Calculated properties

r2SCAN+rVV10 run on parallel bilayer of GaSe-type AlSe on GaSe sliding from AbbA BccB to AbbA CaaC stacking, sites lettered from the bottom, anions in capitals, strained to a common lattice (remark: not checked against measurements) finished: in-plane lattice constant = 3.746 Å, biaxial strain ε applied to the GaSe layer = -0.13 %, biaxial strain of the GaSe-type AlSe layer = 0.13 %, change in the electrostatic potential step (top vacuum minus bottom vacuum) = 14.9 mV, half the magnitude of the change in 2D out-of-plane polarization on switching = 0.066 pC/m, interlayer binding energy (in AbbA CaaC stacking) = 14.42 meV/Å²